According to PBEsol, Be4CdSSe4 in Imm2, orthorhombic has a long-wavelength refractive index (mean over directions) of 2.509.